Crystal, System, Functional, Mean distance to the nearest neighbour [Å], Height between the outermost atoms [Å], Distance from a replaced site to the nearest atom of the rest of the film [Å]
Cu, "(110) thin film, thickness ≈ 8 Å, Ni substituted for the outermost Cu", GGA-PBEsol, 2.396, 5.990, 2.377